Simulation summary

With r²SCAN, we obtain for YFeGe2 (yttrium iron germanide) (P2_1/m) a ΔE_f of -0.47 eV per atom. With r²SCAN+D4, we obtain for GeH4 (I41/a) a calculated minimum direct band gap of 6.53 eV. With r²SCAN, we obtain for In2TiBr6 (indium titanium bromide) (P4/mnc) a ρ of 4.55 g/cm3, an energy above the lowest-energy combination of other phases of 22 meV/atom and a cohesive energy E_c of 3.05 eV per atom. Calculations on HgMnO3 (R-3c) with r²SCAN+U yield a magnetic moment per atom of 0.60 μ_B/atom. With HSE, we obtain for LuZnPSe (P6_3mc) a calculated minimum direct band gap of 2.85 eV. With AFQMC on cohesion (against r²SCAN), we obtain for ZnAl2C2 (R-3m) an auxiliary-field quantum Monte Carlo correction to the cohesive energy of -0.07 eV per atom. With r²SCAN, we obtain for Cs3InSn4 (Cmcm) a magnetic moment per atom of 0.00 μ_B/atom. With GGA-PBE, we obtain for antiperovskite Sr3SbN a ΔE_f of -0.92 eV per atom. With r²SCAN, we obtain for NaGeH3 (Pnma) a cell volume per atom of 13.1 Å³ per atom. With r²SCAN, we obtain for Ni2GaGe (nickel gallium germanide) (P2_1) a ΔE_f of -0.27 eV per atom. With G₀W₀@r²SCAN (with r²SCAN's spin-orbit coupling added), we obtain for Li4Pd3O8 (R-3m) a calculated minimum direct band gap (G0W0+SOC) of 1.87 eV and a calculated E_g,dir − E_g (G0W0+SOC) of 0.00 eV. With r²SCAN, we obtain for NaAgBiO3 (sodium silver bismuth oxide) (Pnn2) a calculated minimum direct band gap of 1.31 eV. Calculations on La2Au7Sb3 (lanthanum gold antimonide) (R32) with r²SCAN yield a shear modulus μ of 19 GPa and an elastic modulus of 53 GPa. With r²SCAN, we obtain for RbLi2F3 (rubidium lithium fluoride) (Cmc2_1) a calculated minimum direct band gap of 7.93 eV. With r²SCAN, we obtain for LiRuP3 (lithium ruthenium phosphide) (P6_3/mmc) a magnetic moment per atom of 0.00 μ_B/atom. Calculations on lithiated spinel lithium cobalt oxide with GGA-PBE yield a ρ of 4.96 g/cm3, an energy above the lowest-energy combination of other phases of -29 meV/atom and a cohesive energy E_c of 4.70 eV per atom. As measured, LiCoO2 (layered, R-3m) has a density of 5.1 g/cm³ (theoretical density). With r²SCAN, we obtain for the Th-Fe-Co compound Th2Fe11Co6 (R-3m) a largest atomic magnetic moment of 2.96 μB, a magnetization of 1.69 T, a Fermi-level spin polarization magnitude of 41 % and a magnetic energy difference ΔE = E_other − E_FM (lowest-energy other order) of 132 meV per magnetic atom. With r²SCAN, we obtain for the Fe-Co-Rh compound Fe6CoRh (I4/mmm) a cell volume per atom of 12.1 Å³ per atom. Calculations on copper thiochromite (P2/m) with GGA-PBE yield a magnetic moment per atom of 0.00 μ_B/atom. In experiments on CuCr2S4 (normal spinel, Fd-3m), the saturation moment per atom is 0.654 μB. With r²SCAN+U, we obtain for Ba2Co2O5 (barium cobalt oxide) (Pmma) a magnetic moment per atom of 0.00 μ_B/atom. With GGA-PBE, we obtain for LiSrAs (P-62m) a ΔE_f of -1.01 eV per atom. With PBEsol+U+V (U and V by linear response), we obtain for Ba2NiTaO6 (barium nickel tantalum oxide) (R-3m) (element: Ni) an energy gap at the PBEsol+U+V level of 2.11 eV. With GGA-PBE, we obtain for Ca2NbNi3Sb3 (Imm2) a ΔE_f of -0.56 eV per atom. Calculations on Si2O3Cl2 (P321) with vdW-DF-cx yield a calculated offset of the lowest direct gap above the band gap E_g in a free-standing single layer of 0.00 eV, a monolayer ionization potential of 8.14 eV, a ΔE_vac across an isolated layer of 0.00 eV, a calculated band gap shift of the free-standing single layer relative to the bulk of 0.23 eV and an isolated-layer net areal moment density m/A of 0 μB per nm².